crystal & space group & case & functional & result \\
\hline
orthorhombic Hf$_2$TiNiSi$_4$ & Pmm2 & - & HSE06 hybrid DFT & mean density of states in a window of roughly ±0.2 eV centred on E$_F$ 0.293 states/eV per atom \\
trigonal Zr$_6$Ge$_2$N & P$\bar{3}$1m & (11$\bar{2}$0) biaxial strain, ε = -1% & HISS & mean density of states in a window of roughly ±0.2 eV centred on E$_F$ 0.451 states/eV per atom; strain energy -0.316 meV/atom; avg. in-plane stress (+ = tension) -0.864 GPa \\
monoclinic Pt$_2$Cu$_3$Au$_3$ & P2/m & P2/m-type order, 67% pairs of dissimilar atoms & TM & mean density of states in a window of roughly ±0.2 eV centred on E$_F$ 0.351 states/eV per atom \\
cubic ZrRuCoGa & F$\bar{4}$3m & - & DFT (PBEsol) & mean density of states in a window of roughly ±0.2 eV centred on E$_F$ 0.153 states/eV per atom; average v$_F$ 3.436 10⁵ m/s; Voigt–Reuss–Hill shear modulus 89.37 GPa; isotropic Young's modulus in the Voigt–Reuss–Hill (VRH) scheme 233.4 GPa; elastic stiffness constant C$_{11}$ 315.7 GPa; elastic stiffness constant C$_{12}$ 143.0 GPa \\